DFT results

At the r2SCAN+rVV10 level, the reaction Si-H + HBr → Si-Br + H2 of one molecule with one Si-H bond in hydrogenated amorphous SiCN with 39 atomic percent hydrogen (simulated as Si36N22C28H54) (at one 1.49 Å bond picked as typical, with the attacked Si bonded to 2 H and 2 C, and the leaving H to 1 Si, before the molecule comes) (remark: the glass is a bond-switching model) shows a net atomic charge on the attacked Si (Bader) of 2.70 e and an AIM charge on the departing hydrogen atom of -0.67 e.

According to r2SCAN+rVV10, the reaction Si-H + H2O → Si-OH + H2 of one molecule with one Si-H bond in hydrogenated amorphous silicon-carbon alloy (a-SiC:H) with 42 at.% H (model composition Si40C44H60) (at one 1.49 Å bond picked for a low transition state, with the attacked Si bonded to H at 1.49, C at 1.86, C at 1.90 and C at 1.92 Å, and the leaving H to 1 Si, with the molecule beside it, before it reacts) (remark: the glass is a bond-switching model) has a net atomic charge on the attacked Si (Bader) of 2.72 e, an AIM charge on the departing hydrogen atom of -0.66 e, a Bader charge of the molecule-derived O of -1.23 e and a partial charge (Bader) on the transferred H of 0.61 e.

According to r2SCAN+rVV10, the reaction Si-O + NH3 → Si-NH2 + H-O of one molecule with one Si-O bond in amorphous SiO2 (at one 1.65 Å bond picked for a low transition state and for a low product, with the attacked Si bonded to 4 O, and the leaving O to 2 Si at an angle of 157° to the bond, with the molecule beside it, before it reacts) (remark: a learned potential made the glass) has a net atomic charge on the attacked Si (Bader) of 3.26 e, an AIM charge on the departing oxygen atom of -1.63 e, a Bader charge of the molecule-derived N of -1.38 e and a partial charge (Bader) on the transferred H of 0.48 e.